Simulation summary

Σ5 (210)[001] symmetric tilt grain boundary in L12 Al3Sc, boundary-normal tension at 0 K under lateral constraint, 56-site bicrystal (narrowest 4.1 Å across), GB-to-GB distance 13 Å, 450 eV cutoff energy, strain relative to the clean cell's length / DFT (r2SCAN) (remark: not fully relaxed) / largest interstitial hole radius at 18% strain, measured to the nearest atom centre 2.9 angstrom / peak sideways sliding between neighbouring atoms at ε = 18% 0.3 angstrom
Sc in place of Cu at a Σ5 symmetric tilt grain boundary in FCC Cu (boundary plane (210), tilt axis [001]), 0.14 nm² of boundary per Sc atom, tensile test along the boundary normal at T = 0 K, in-plane lattice constants held fixed, 30-site bicrystal, shortest in-plane dimension 3.6 Å, boundary separation 12 Å, zero strain at the length of the solute-free bicrystal / DFT (r2SCAN) (remark: not fully relaxed) / largest interstitial hole radius at 30% strain, measured to the nearest atom centre 2.9 angstrom / peak sideways sliding between neighbouring atoms at ε = 30% 2.0 angstrom